DFT results

Calculations on a Zn atom (neighbours O at 1.98, 2.05, 2.09 and 2.33 Å; H at 1.74 Å; nearest metal In at 3.10 Å; 1.74 Å from the defect) at interstitial H (charge -1; as H on metal; nearest metals Zn at 1.7 Å, In at 2.0 Å, Zn at 2.1 Å, Ga at 2.7 Å and Ga at 3.4 Å) in amorphous InGaZnO4 generated with a cooling rate of 270 K/ps with HSE06 on r2SCAN geometries (remark: such values missed their lab check; a learned potential made the glass; usually not the lowest form at this charge; the sign means little, as η is near 1) yield a ⁶⁷Zn NMR quadrupolar coupling parameter C_Q of -20.8 MHz and an EFG asymmetry parameter η of 0.93.